[hybrid DFT (HSE06)] Ag3ZnTi4Zr4 [I4mm, #107]: ΔHf = -0.06 eV per atom
[HISS] Al6Ni2Co3Rh [I4/mmm, #139]: net magnetization = 0.34 μB per atom
[v2-sregTM] HfMo3Se2Te6 [P3m1], +1.2% uniaxial strain along [0001]: calculated band-gap energy = 0.00 eV
[MS2] Mo5Al2C2N [R-3m], at 5 GPa: density of states within about 0.2 eV of the Fermi energy = 0.855 states/eV per atom